Task: estimate the result of a mean-field microkinetic model on r2SCAN+rVV10//rev-vdW-DF2 (worse than guessing on published processes) for thermal ALD of Ni on Ni(111) from Ni(CH2CHCH2)2, then H2 (doses: 10 Pa for 2 s then 100 Pa for 10 s, with 5 s purges) (remark: this model missed its lab check; the model has no sink for the precursor's carbon, so any that stays limits growth; unlimited, CVD-like growth from an endless supply of gas, with solid C favoured).
Answer: net Ni growth per cycle (400 °C) 4.1 atoms/nm²

Q: What does a mean-field microkinetic model on rev-vdW-DF2 (worse than guessing on published processes) give for thermal ALD of NiSi on Ni/Si-terminated NiSi(111) using Ni(CO)4, Si2Cl6 and H2 in sequence (doses: 10 Pa for 2 s then 100 Pa for 10 s then 100 Pa for 10 s, with 5 s purges) (remark: this model missed its lab check; growth from the precursor alone may be false; the model has no sink for the precursor's carbon, so any that stays limits growth; no growth of NiSi, with solid C favoured; that may be false, as this functional puts deposition too far uphill)?
A: The net Ni growth per cycle (100 °C) is 0.00 atoms/nm² and the net Si growth per cycle (100 °C) is 0.00 atoms/nm².

Task: estimate the result of a mean-field microkinetic model on optB88-vdW//rev-vdW-DF2 (worse than guessing on published processes) for thermal ALD of Ni2Si on Ni-terminated δ-Ni2Si(100) (axes b < a < c) from Ni(PF3)4, then SiHCl3, then H2 (doses: 10 Pa for 2 s then 100 Pa for 10 s then 100 Pa for 10 s, with 5 s purges) (remark: this model missed its lab check; growth from the precursor alone may be false; unlimited, CVD-like growth from an endless supply of gas, off the film's composition, with solid Ni12P5 favoured; not yet steady).
Answer: net Ni growth per cycle (100 °C) 0.97 atoms/nm² and net Si growth per cycle (100 °C) 0.027 atoms/nm²